Y3NbO7 (P-1) | r2SCAN shifted to the HSE06 gap | refractive index at 589 nm (at 34° from c) 2.06 | refractive index at 589 nm (at 45° from a) 2.07 | refractive index at 589 nm (at 29° from b) 2.12
C8H4N2O2 (P21/c) | r2SCAN+rVV10 shifted to the HSE06 gap | refractive index at 589 nm (along b) 1.66 | refractive index at 589 nm (at 21° from c) 1.92 | refractive index at 589 nm (at 29° from a) 2.23
C6H20N2O9Pt (P-1) | r2SCAN+rVV10 shifted to the HSE06 gap | refractive index at 589 nm (at 43° from b) 1.65 | refractive index at 589 nm (at 47° from b) 1.67 | refractive index at 589 nm (at 15° from c) 1.72
TlBi(SeO4)2 (R-3) | r2SCAN shifted to the HSE06 gap | refractive index at 589 nm (across c) 1.96 | refractive index at 589 nm (along c) 1.98